First-principles data

amorphous InGaZnO4 of low density (5.53 g/cm³), Ga atom (neighbours O at 1.76, 1.88, 1.88 and 1.90 Å; nearest metal Ga at 2.97 Å), defect-free, quenched sample 5; LAK ΔSCF on r2SCAN geometries (remark: not checked against measurements; a learned potential made the glass); Ga 2p BE shift vs. mean Ga BE of the defect-free film: -0.18 eV